When hexagonal tungsten silicide ([11-20] axis strained uniaxially by +0.8%) is calculated with PET-MAD-S 1.6 (machine-learned potential), the minimum optical phonon frequency ω$_{min}$ at the Γ point (imaginary modes negative) is 149.1 cm-1.
We ran PET-OMAD-S (machine-learned potential) on SrPbHf$_2$O$_6$ in Imm2 (remark: without LO-TO splitting) and found that its top zone-centre optical mode is 790 cm-1.
When Rb2Cu2TeSe in Amm2 is calculated with DFT-PBEsol, the bulk modulus K is 15 GPa.
When Ti$_4$GaC$_2$S in P-6m2 is calculated with AM05, the volume per atom is 12.7 Å³/atom.
When CuAsTe in Pmn2$_1$ is calculated with SevenNet-0 (machine-learned potential), the E$_f$ is 0.00 eV per atom.
When Lu$_3$Ni$_2$O$_6$ in I4/mmm is calculated with DFT-r2SCAN, the E$_f$ is -2.76 eV per atom.
When monoclinic Na2ThBr2I4 in C2/m, monoclinic is calculated with DFT-r2SCAN, the average distance from the Na site to its 11 nearest neighbors is 4.062 Å.
When MgY$_2$N in P6$_3$/mmc is calculated with HSEsol, the calculated bandgap is 0.00 eV.
When ZnV$_4$GaC$_2$ in P-6m2 (same cell size and shape as MgV$_4$GaC$_2$) is calculated with N12, the DOS within ~0.2 eV of E$_F$ is 0.542 states/eV per atom.
We ran DFT-r2SCAN on BaCaAgAu$_2$ in I-4m2 and found that its calculated density is 8.376 g/cm3, its nearest-neighbor distance averaged over all atoms is 3.020 Å, its lattice constant a is 4.437 Å, its unit-cell parameter c is 13.68 Å and its average distance from the Ag site to its 8 nearest neighbors is 3.062 Å.
We ran PET-OMat-S (machine-learned potential) on B5N4P in I-4 and found that its bulk modulus K is 290 GPa.
In experiments on Ba2SiO4 (Pnma), the refractive index is 1.81 (at 589 nm, least principal value). When dibarium silicate in I4/mmm is calculated with G0W0+BSE, the n(589 nm) with excitonic effects is 2.048.
We ran SCAN on AgAs in P-3m1 and found that its DOS within ~0.2 eV of E$_F$ is 0.381 states/eV per atom and its mean magnitude of the group velocity on the Fermi surface is 7.404 10⁵ m/s.
When Cu2CdGeSSe3 in Cm, monoclinic (at 2 GPa) is calculated with DFT-HSE06, the calculated bandgap is 1.16 eV.
We ran DFT-PBEsol on ZrWSi in Ima2 and found that its volume per atom is 16.3 Å³/atom.
We ran optB88-vdW on Ca$_4$GeTe$_5$ in I4 and found that its volume per atom is 31.7 Å³/atom.